Simulation summary

At the r²SCAN level, CdNSc$_{3}$ (Pm-3m, no. 221) shows a volumetric mass density of 4.91 g/cm³, a decomposition energy ΔE$_{d}$ (compound minus competing phases) of -99 meV per atom, a crystal binding energy relative to isolated atoms of 4.71 eV/atom and a D(E$_{F}$) of 0.16 per eV per atom.
According to r2SCAN+U, La$_{2}$MnO$_{4}$ (P4$_{2}$/ncm, no. 138) has a volumetric mass density of 6.39 g/cm³ and a decomposition energy ΔE$_{d}$ (compound minus competing phases) of 71 meV per atom.
At the r2SCAN+rVV10 level, As$_{2}$SeTh$_{3}$ (Immm, no. 71) shows a volumetric mass density of 9.62 g/cm³, a decomposition energy ΔE$_{d}$ (compound minus competing phases) of 0 meV per atom, a crystal binding energy relative to isolated atoms of 6.31 eV/atom and a D(E$_{F}$) of 0.61 per eV per atom.
At the r²SCAN level, B$_{2}$Ta$_{2}$W (P4/mbm, no. 127) shows a volumetric mass density of 15.49 g/cm³, a decomposition energy ΔE$_{d}$ (compound minus competing phases) of -24 meV per atom, a crystal binding energy relative to isolated atoms of 7.98 eV/atom and a D(E$_{F}$) of 0.19 per eV per atom.
At the r²SCAN level, Be$_{4}$O$_{7}$Se (P1, no. 1) shows a volumetric mass density of 3.09 g/cm³, a decomposition energy ΔE$_{d}$ (compound minus competing phases) of 75 meV per atom and a crystal binding energy relative to isolated atoms of 5.26 eV/atom.
According to r²SCAN, MnPtO4 (P2/m) has a volumetric mass density of 8.69 g/cm³, a decomposition energy ΔE$_{d}$ (compound minus competing phases) of 23 meV per atom and a crystal binding energy relative to isolated atoms of 4.65 eV/atom.
At the r²SCAN level, N$_{4}$OsTc$_{7}$ (P6$_{3}$/mmc, no. 194) shows a volumetric mass density of 11.61 g/cm³, a decomposition energy ΔE$_{d}$ (compound minus competing phases) of 23 meV per atom, a crystal binding energy relative to isolated atoms of 6.09 eV/atom and a D(E$_{F}$) of 0.47 per eV per atom.
According to r²SCAN, Fe2CoNi3Pt3 (C2) has a volumetric mass density of 13.56 g/cm³, a decomposition energy ΔE$_{d}$ (compound minus competing phases) of 61 meV per atom, a crystal binding energy relative to isolated atoms of 5.19 eV/atom and a D(E$_{F}$) of 0.73 per eV per atom.
At the r²SCAN level, CaN$_{2}$W (P2$_{1}$/m, no. 11) shows a volumetric mass density of 9.07 g/cm³, a decomposition energy ΔE$_{d}$ (compound minus competing phases) of 165 meV per atom, a crystal binding energy relative to isolated atoms of 5.83 eV/atom and a D(E$_{F}$) of 0.17 per eV per atom.
At the r²SCAN level, Lu$_{5}$N$_{6}$Y (C2/m, no. 12) shows a volumetric mass density of 10.73 g/cm³, a decomposition energy ΔE$_{d}$ (compound minus competing phases) of 6 meV per atom and a crystal binding energy relative to isolated atoms of 6.59 eV/atom.
According to r²SCAN, LiO$_{4}$PtRh (Imma, no. 74) has a volumetric mass density of 7.72 g/cm³, a decomposition energy ΔE$_{d}$ (compound minus competing phases) of -3 meV per atom and a crystal binding energy relative to isolated atoms of 4.58 eV/atom.
At the r2SCAN+rVV10 level, Bi$_{6}$CdTe$_{4}$ (R-3m, no. 166) shows a volumetric mass density of 8.41 g/cm³, a decomposition energy ΔE$_{d}$ (compound minus competing phases) of 22 meV per atom, a crystal binding energy relative to isolated atoms of 2.62 eV/atom and a D(E$_{F}$) of 0.10 per eV per atom.
At the r2SCAN+U level, brannerite-type MgO$_{6}$V$_{2}$ shows a volumetric mass density of 3.66 g/cm³.
At the r²SCAN level, Co$_{3}$GeMn$_{3}$PSi (P-6, no. 174) shows a volumetric mass density of 7.28 g/cm³, a decomposition energy ΔE$_{d}$ (compound minus competing phases) of 32 meV per atom, a crystal binding energy relative to isolated atoms of 4.41 eV/atom and a D(E$_{F}$) of 0.32 per eV per atom.
At the HSE06 level, GeHf$_{3}$O$_{16}$Zr$_{4}$ (P1, no. 1) shows a volumetric mass density of 7.42 g/cm³ and a decomposition energy ΔE$_{d}$ (compound minus competing phases) of 36 meV per atom.
According to r2SCAN+rVV10, VWReS6 (P6_3/m) has a volumetric mass density of 6.35 g/cm³, a decomposition energy ΔE$_{d}$ (compound minus competing phases) of -2 meV per atom and a crystal binding energy relative to isolated atoms of 5.34 eV/atom.
According to r²SCAN, MgPt$_{2}$Sc (Fm-3m, no. 225) has a volumetric mass density of 11.45 g/cm³, a decomposition energy ΔE$_{d}$ (compound minus competing phases) of 13 meV per atom, a crystal binding energy relative to isolated atoms of 5.40 eV/atom and a D(E$_{F}$) of 0.48 per eV per atom.
According to r²SCAN, spinel Ga$_{2}$MgO$_{4}$ (Fd-3m, no. 227) has a volumetric mass density of 5.22 g/cm³, a decomposition energy ΔE$_{d}$ (compound minus competing phases) of 20 meV per atom and a crystal binding energy relative to isolated atoms of 5.05 eV/atom. In experiments on it, the density is 5.33 g/cm³ (inverse spinel).
At the r2SCAN+U level, Na$_{2}$NiO$_{4}$Ti (C2/c, no. 15) shows a volumetric mass density of 4.31 g/cm³ and a decomposition energy ΔE$_{d}$ (compound minus competing phases) of -7 meV per atom. Experiment gives Na2NiO4Ti (NaFeO2 type, R-3m) a density of 4.29 g/cm³ (X-ray density).
According to r2SCAN+D3, Be$_{2}$N (R-3m, no. 166) has a volumetric mass density of 2.17 g/cm³, a decomposition energy ΔE$_{d}$ (compound minus competing phases) of 558 meV per atom and a D(E$_{F}$) of 0.21 per eV per atom.
At the r²SCAN level, Ca2SnO4 (Pbca) shows a volumetric mass density of 4.61 g/cm³, a decomposition energy ΔE$_{d}$ (compound minus competing phases) of 43 meV per atom and a crystal binding energy relative to isolated atoms of 5.37 eV/atom.
At the r²SCAN level, NaO$_{6}$ScTi$_{2}$ (R3, no. 146) shows a volumetric mass density of 3.88 g/cm³ and a crystal binding energy relative to isolated atoms of 6.44 eV/atom.
At the r²SCAN level, AlGaO$_{4}$Zn (Imma, no. 74) shows a volumetric mass density of 5.44 g/cm³, a decomposition energy ΔE$_{d}$ (compound minus competing phases) of 8 meV per atom and a crystal binding energy relative to isolated atoms of 5.20 eV/atom.
At the r²SCAN level, Al$_{4}$CaN$_{4}$O (R3m, no. 160) shows a volumetric mass density of 3.29 g/cm³ and a crystal binding energy relative to isolated atoms of 5.72 eV/atom.
According to r²SCAN, Pd$_{2}$PtTa (I4/mmm, no. 139) has a volumetric mass density of 15.94 g/cm³, a decomposition energy ΔE$_{d}$ (compound minus competing phases) of 26 meV per atom, a crystal binding energy relative to isolated atoms of 6.05 eV/atom and a D(E$_{F}$) of 0.37 per eV per atom.
According to r2SCAN+rVV10, Sn3Se2S (Pnma) has a volumetric mass density of 5.73 g/cm³, a decomposition energy ΔE$_{d}$ (compound minus competing phases) of 3 meV per atom and a crystal binding energy relative to isolated atoms of 3.64 eV/atom.
According to r2SCAN+rVV10, GeMg$_{3}$Se$_{4}$ (P4/nmm, no. 129) has a volumetric mass density of 4.61 g/cm³, a decomposition energy ΔE$_{d}$ (compound minus competing phases) of 37 meV per atom and a crystal binding energy relative to isolated atoms of 3.67 eV/atom.
At the r²SCAN level, PbPtTi$_{6}$ (F4$_{1}$32, no. 210) shows a volumetric mass density of 8.36 g/cm³, a decomposition energy ΔE$_{d}$ (compound minus competing phases) of -30 meV per atom, a crystal binding energy relative to isolated atoms of 5.02 eV/atom and a D(E$_{F}$) of 0.88 per eV per atom.
At the r2SCAN+U level, FeO$_{4}$V-IV shows a volumetric mass density of 4.76 g/cm³ and a decomposition energy ΔE$_{d}$ (compound minus competing phases) of 31 meV per atom. As measured, FeO4V (P-1) has a density of 3.6 g/cm³.
At the r2SCAN+D4 level, ZrI2 (P63/mmc) shows a volumetric mass density of 6.07 g/cm³ and a decomposition energy ΔE$_{d}$ (compound minus competing phases) of 28 meV per atom.
At the r²SCAN level, F$_{5}$LuZn (C2/c, no. 15) shows a volumetric mass density of 5.66 g/cm³, a decomposition energy ΔE$_{d}$ (compound minus competing phases) of 56 meV per atom and a crystal binding energy relative to isolated atoms of 5.02 eV/atom.
According to r2SCAN+rVV10, NF3·3HF (R-3) has a volumetric mass density of 1.96 g/cm³, a decomposition energy ΔE$_{d}$ (compound minus competing phases) of 18 meV per atom and a crystal binding energy relative to isolated atoms of 2.93 eV/atom.